DFT results

transition-state theory on r2SCAN+rVV10 predicts that the reaction Ta-O + NH3 → Ta-NH2 + H-O of one molecule with one Ta-O bond in amorphous Ta2O5 (at one 2.02 Å bond picked as typical, with the attacked Ta bonded to 6 O, and the leaving O to 2 Ta at an angle of 167° to the bond) (remark: not checked against measurements; a learned potential made the glass; other bonds change too; may be several orders of magnitude too high; the search is unsure in glasses with a metal; includes the molecule's move from another atom, where it may react more easily; rough, as the saddle's unstable mode wasn't resolved; the attacked bond doesn't fully break; a higher saddle may lie on the way; no tunnelling or back reaction) has a log₁₀ of the elementary-step rate constant in s⁻¹ once the molecule has reached the bond, at 25 °C of -31.1.
r2SCAN on r2SCAN+rVV10 geometries gives reacted Cl2 (split into 2 × Cl (on W)) on bare W(110) (coverage 0.88 per nm²) (remark: other products may be lower) a Φ (with adsorbate) of 4.64 eV.
RPBE gives a Si self-interstitial in Hf1 Si2 (space group No. 63) (remark: the same calculation in r2SCAN missed its lab check on diffusion in compounds) an activation energy for migration along [100] of 0.71 eV, an E_a for diffusion ∥ a, including the formation energy, stoichiometric material at 300 °C of 4.00 eV, an activation energy for migration along [010] of 1.25 eV, a b-axis diffusion activation energy, E_f + E_m, stoichiometric crystal at 300 °C of 4.55 eV, a migration energy E_m (∥ c) of 0.71 eV and an E_a of diffusion along [001], formation energy included, stoichiometric material at 300 °C of 4.01 eV.
r2SCAN+rVV10 predicts that the etch step (*O)3SiF + HBr(g) → (*O)2SiBrF + *OH (HBr breaking the Si-O back bond) on α-cristobalite SiO₂(101) surface with 4.9 single silanols/nm² (1.63 nm² cell) has a calculated electronic gap of the starting thin slab model, counting surface states of 6.68 eV, a calculated band gap of the thin slab at the transition state, including surface states of 5.39 eV and a calculated electronic gap of the thin slab model with surface-bound products, counting surface states of 6.28 eV.
B3LYP-D4/C-PCM gives the third transition state in the aqueous cleavage of the Ge-O bond of GeCl3-OGeH3 (a cluster model of GeO2) by acid hydrolysis with H3O⁺ (3 further explicit waters, etchant at 1 mol/L, associative path; at this point: H transfer) a Ge–O distance to the leaving group of 1.984 Å and an imaginary frequency magnitude of 340 cm⁻¹.
LAK with a full core hole on r2SCAN geometries predicts that an O atom (of a hydroxyl; neighbours Zn at 2.05 Å (which has 4 O), Ga at 2.06 Å (5 O), In at 2.59 Å (6 O); H at 0.976 Å; 0.98 Å from the defect) at interstitial H (charge +1; as a hydroxyl; nearest metals Ga at 2.4 Å, Zn at 2.5 Å, Zn at 2.6 Å, In at 2.9 Å and Zn at 2.9 Å) in a-InGaZnO₄ (cooling rate 270 K/ps) (1 eV broadening, energy scale calibrated to ZnO's measured peak) (remark: not checked against measurements; a learned potential made the glass; includes a lasting rearrangement of the glass) has a X-ray absorption cross-section σ at O K-edge peak 1 of 2 of 1.54 Mb and a cross section at the 2nd of 2 maxima in the O K-edge NEXAFS of 0.50 Mb.
HSE06 ΔSCF on r2SCAN+rVV10 geometries predicts that a surface O atom (bonded to 3 Al, and to Zr of the adsorbate; 1.7 Å below the adsorbate-free surface's top heavy atom) beside intact adsorbed ZrCl4 on a-Al₂O₃ with F coverage of 7.2 nm⁻² (coverage 0.90 per nm²) (remark: its lab check passed, but had no case like this; one small patch, and a learned potential made the glass; the surface is metastable, as it has a lower form; a bond of the surface opens) has an O 1s binding energy (referenced to the vacuum level of the adsorbate-free surface, calibrated to one measured line) of 537.44 eV and an O 1s CLS relative to the substrate component of -0.28 eV.
r2SCAN + transition-state theory with a kT/h prefactor gives a Si dangling bond (backed by three C) near the interface of SiO2 on the polar faces of 4H-SiC (0.8 Å into the 4H-SiC from interface 1, the Si face, (0001), of 4H-SiC against SiO2, total charge 0, reaction: Si-Cl + H2O → Si-OH + HCl) (remark: one path at one site in one model; an end point may not be fully relaxed; not checked against measurements) a log10 of the ZPE-corrected forward rate constant in s⁻¹ at 125 °C of -6.3 and a log10 of the ZPE-corrected forward rate constant in s⁻¹ at 400 °C of 1.8.
transition-state theory on ωB97M(2)//PBE0-D3(BJ) with Lindemann falloff predicts that the gas-phase reaction Sc(Me-amd)Cp2 → Sc(CH3NC(CH2)NCH3)Cp + CpH (Me-amd: N,N'-dimethylacetamidinate) (remark: the same calculation in ωB97M-V missed its lab check on main-group rates; the saddle lies below the separated products) has a base-10 logarithm of the reaction rate constant in s⁻¹ at 300 °C in N₂ at 100 Pa of -10.7.
PBEsol ΔSCF on r2SCAN+rVV10 geometries predicts that an F atom (bonded to Si of the surface; one of 3 alike) of reacted ClF3 (split into Cl (on Si) and 3 × F (on Si)) on silicon (100) surface (2×1) whose dimers each carry one hydrogen atom and one OH group, with all the groups on the same side of the row (coverage 0.85 per nm²) (remark: not checked against measurements; other products may be lower) has a chemical shift ΔE_b of the F 1s photoelectron line against its mean position for the different Cl-bonded F atoms in ClF₃ vapour of -3.60 eV.
r2SCAN-D4//ωB97X-D3(BJ) predicts that gaseous WCp (name: (cyclopentadienyl)tungsten) (remark: a ground state's spin is unsure; a structure keeps a stray imaginary mode) has a sextet–quartet electronic energy gap, E(sextet) − E(quartet) of 0.08 eV.
r²SCAN gives Al at the bcc Mo Σ3(110) twist grain boundary (most stable site, one solute atom per 0.84 nm²) a minimum Al-Mo distance from the solute of 2.70 Å, a Bader charge of solute Al of 1.02 e and an atomic volume of the Al solute (Voronoi) of 15.9 Å³.
r²SCAN gives an O atom (bonded to 1 In, 1 Ga and 1 Zn; 3.76 Å from the defect) at an O vacancy holding one H (charge +1; as H on metal; the missing O was bonded to 2 In, 1 Ga and 1 Zn; nearest metals In at 2.1 Å, In at 2.2 Å, Ga at 2.2 Å, Zn at 2.6 Å and Zn at 3.6 Å) in amorphous In-Ga-Zn oxide (In:Ga:Zn = 1:3:2) (remark: such values missed their lab check; a learned potential made the glass) a NQCC C_Q for ¹⁷O of 5.26 MHz and an asymmetry parameter η of the electric field gradient tensor of 0.29.
r2SCAN+rVV10 gives Zn₀.₆₇Mg₀.₃₃O (wurtzite), La content 12.5% of cation sites, compensating cation vacancies 6.25% of cation sites (stress-free, one quasi-random Zn23Mg16La6O48 cell) (remark: not checked against measurements) a c-axis longitudinal speed of sound under open-circuit conditions of 5.94 km/s.
G0W0 from r2SCAN + r2SCAN relaxation energies gives an interstitial Ni atom in Hf1 O2 (space group No. 137) (remark: a lower state may be missing; less sure for a partly filled d or f shell; the host's gap may be too narrow; a doubtful quasiparticle; not converged with the cell's size; not checked against measurements) a (+/0) donor level above the valence band of 5.03 eV.
ωB97M-V//ωB97X-D3(BJ) gives the gas-phase dissociative ionization e⁻ + HfCl2(OEt) → HfCl(OEt)⁺ + Cl + 2 e⁻ (remark: not checked against measurements) a minimum energy thermochemically required for the reaction at 0 K of 11.91 eV.
r²SCAN predicts that an O vacancy occupied by a single H atom in amorphous In-Ga-Zn-O (In:Ga:Zn = 3:2:1) (charge +1, with H bonded to Ga at 1.79 Å, In at 2.02 Å, and 2.49 Å from the nearest O) (remark: a learned potential made the glass; this method's wavenumbers just missed their lab check) has a highest harmonic vibrational frequency of H of 1159 cm⁻¹ and a Bader charge of H of -0.48 e.
optB88-vdW//rev-vdW-DF2 predicts that the reaction Mo((CH3)3CNH)(NH2)* → Mo((CH3)3CNH)(NH)* + H* on Mo/N-terminated β-Mo2N(001) (remark: this method puts whole depositions too far uphill; the program warned about an electronic state) has a ΔE of reaction with adsorbates at infinite separation of 0.04 eV.
r2SCAN+rVV10 gives single scandium adatom on suspended monolayer GaS without defects (at the transition state for passing through) (remark: the highest hop lies on one face, not in the crossing) an energy cost of deforming the sheet of 1.09 eV.
optB88-vdW//rev-vdW-DF2 predicts that the reaction Ta((CH3)3CN)(N(CH3)2)3(NH2)* → Ta((CH3)3CN)(HN(CH3)2)(N(CH3)2)2(NH)* on N-terminated ε-TaN(10-11) (remark: this method puts whole depositions too far uphill) has a ΔE of reaction with adsorbates at infinite separation of -0.03 eV.
HSE06 predicts that the N-for-O substitution in amorphous In-Zn oxide with 1 In to every 3 Zn (at an O site originally bonded to Zn at 1.97 Å, Zn at 1.99 Å, Zn at 2.06 Å, In at 2.22 Å) (remark: a learned potential made the glass; not checked against measurements, and a related check on crystals missed; a single hole may be bound too weakly; one site in one model) has an effective two-electron correlation energy (U_eff) of -0.24 eV.
scalar-relativistic MP2 predicts that the Ca–Ni pair (neutral atoms, isolated) (lowest electronic state found, classical scattering by the repulsive part of the potential, by centre-of-mass energy) (remark: not checked against measurements; far from CCSD(T), as second order isn't enough) has a momentum transfer cross-section σ_mt at a collision energy of 100 eV of 3.00 Å², a momentum transfer cross-section σ_mt at a collision energy of 300 eV of 1.83 Å², a momentum transfer cross-section σ_mt at a collision energy of 1000 eV of 0.999 Å² and a momentum transfer cross-section σ_mt at a collision energy of 3000 eV of 0.495 Å².
CCSD(T)//ωB97X-D3(BJ) predicts that the gas-phase dissociative ionization e⁻ + NHBr → NH⁺ + Br + 2 e⁻ (remark: not checked against measurements; a ground state's spin is unsure; spin-contaminated) has a minimum energy thermochemically required for the reaction at 0 K of 15.58 eV.
HSE06 gives wurtzite-structure GaN containing 25 at.% zinc and 25 at.% zirconium relative to total cations (stress-free, one quasi-random Ga24Zn12Zr12N48 cell) (remark: this method missed its lab check) a calculated band-gap energy (counting any defect levels) of 2.64 eV.
r2SCAN+rVV10//rev-vdW-DF2 gives the loss of one H atom from adsorbed 2,4-pentanedionate to give CH₃C(O)CHC(CH₂)O(a) and H(a) on Rh(211) (acac: acetylacetonate) (remark: not checked against measurements; the slab's lower magnetic state isn't used) a ΔE of reaction with adsorbates at infinite separation of -0.31 eV.
PBE0-D3(BJ)/SMD//B3LYP-D4 with 12 explicit outer waters predicts that the aqueous equilibrium [SbCl(OH)2] + Cl⁻ + H⁺ ⇌ [SbCl2(OH)(H2O)] (remark: not checked against measurements, and ωB97M-V/SMD's mean absolute error on binding constants is 1.8 log units) has a log10(K_eq) at T = 25 °C of 0.3.
LDA gives wurtzite-structure AlN containing 8.33 at.% zinc and 8.33 at.% silicon relative to total cations ((0001) film at +1% biaxial strain, one quasi-random Al40Zn4Si4N48 cell) (remark: not checked against measurements) a c-axis longitudinal speed of sound under open-circuit conditions of 10.26 km/s.
CCSD(T)//ωB97X-D3(BJ) gives the gas-phase dissociative ionization e⁻ + c-C6H12 → C6H11⁺ (SMILES [CH]1CCCCC1) + H + 2 e⁻ (parent molecule: cyclohexane) a minimum energy thermochemically required for the reaction at 0 K of 11.31 eV.
r2SCAN+rVV10 gives Y/Ta co-substituted rutile TiO₂ (1 Y and 1 Ta per 8 f.u., each replacing one Ti) (lowest arrangement found, stress-free, space group Cm, the ideal rutile cell's axes a ≤ b) (remark: not checked against measurements; the cell is polar, so this may be a frozen ferroelectric's response; undoped rutile TiO2 comes out much too soft; includes local shifts around the defects) an ionic polarization calculated from formal charges of 4.2 μC/cm².
PBE0-D3(BJ)//ωB97X-D3(BJ) gives the gas-phase ion-pair formation e⁻ + CoEt(CO)3 → Co(CO)3⁻ + C2H5⁺ + e⁻ (remark: not checked against measurements; the double hybrid and the other functionals disagree) a minimum energy thermochemically required for the reaction at 0 K of 8.28 eV.
ωB97M-V without VV10//ωB97X-D3(BJ) gives gaseous Ru(MeCp)(NH2) (name: amido(methylcyclopentadienyl)ruthenium) a μ of 0.07 D.
harmonic transition-state theory on r2SCAN+rVV10//rev-vdW-DF2 predicts that the reaction Al(CH₃)₂ClI* + Cu* → Al(CH₃)ClI* + Cu(CH₃)* on Al-terminated θ-CuAl₂(001) (remark: the same calculation in rev-vdW-DF2 missed its lab check on barriers; the path may rise further; a lower minimum than the products' lies just after the saddle; only an estimate, as no saddle converged) has a log10 of the reverse rate constant in s⁻¹ at 300 °C, per site at unit coverages of 7.3.